Simulation summary

Na2Fe(AsO4)(CO3) in P21/m by HSE → largest sphere-integrated Fe moment magnitude 4.04 μB
Ce2HfGeN5 in Cmc2_1 by HSE → largest sphere-integrated Ce moment magnitude 0.86 μB
Ba2CuAuO4 in P4/mmm by HSE → largest sphere-integrated Cu moment magnitude 0.55 μB, largest sphere-integrated O moment magnitude 0.18 μB, largest sphere-integrated Au moment magnitude 0.12 μB
Na2CuF6 in P2_1/c by HSE → largest sphere-integrated Cu moment magnitude 0.55 μB, largest sphere-integrated F moment magnitude 0.19 μB